Computed values

compound; symmetry; method; remark; mixing energy relative to GaSnTe and AlSnTe in the R-3m structure [meV per atom]
AlGaSn2Te2; P2/m; LDA; doubtful: it includes the strain energy of another functional's geometry; -2.478